Simulation summary

With one-shot HSE06 on r2SCAN+rVV10 orbitals and geometries, we obtain for a freestanding ZnO thin film with (110) surfaces and 7 cation layers derived from the Fm-3m rocksalt structure (pristine surface) (remark: not checked against measurements) an energy of the crystal that it was cut from relative to the bulk wurtzite (P63mc) phase of 256.7 meV per cation.